Computed values

compound & space group & case & functional & result \\
\hline
AlGa₄BAs₆ & P3m1, No. 156 & keeping the Ga₄AlBP₆ lattice & HSE06 & calculated smallest direct gap 0.981 eV \\
ordered SnSe₀.₅Te₀.₅ & Cm, No. 8 & - & HSE06 & calculated smallest direct gap 1.129 eV \\
ScInN2 & P3m1 & -3.6% uniaxial strain along [0001] & HSE06 & calculated smallest direct gap 1.747 eV \\
RuTiO₃ & R3c, No. 161 & - & HSE06 & calculated smallest direct gap 1.399 eV \\
Al₂GaIn₃P₆ & C222, No. 21 & - & PBEsol & calculated smallest direct gap 1.412 eV \\
Ag₃SO₄F & P-43m, No. 215 & - & TPSS & calculated smallest direct gap 1.791 eV \\
hafnium silicate & F-43m, No. 216 & uniaxial strain ∥ [110]: -2.4% & evGW0@r2SCAN & calculated smallest direct gap 7.382 eV \\
Sr2Ca4SeTe5 & C2/m & +1% uniaxial strain along [010] & HSE12s & calculated smallest direct gap 2.952 eV \\
ordered Ga₀.₃₇₅Al₀.₆₂₅P₀.₁₂₅As₀.₈₇₅ & Pm, No. 6 & - & PBE0-1/3 & calculated smallest direct gap 3.134 eV; median energy of the optical transitions 6.428 eV \\
C14H8Se2 & P21/c & - & HSE06+D3(BJ) & calculated smallest direct gap 3.141 eV \\
C₄H₂₀B₄I₂N₂O₆ & P-1, No. 2 & pressurized to 3 GPa & HISS+SOC & calculated smallest direct gap 4.576 eV \\
ordered CdS₀.₂Te₀.₈ & Imm2, No. 44 & - & GW (G₀W₀@r2SCAN) & calculated smallest direct gap 1.573 eV \\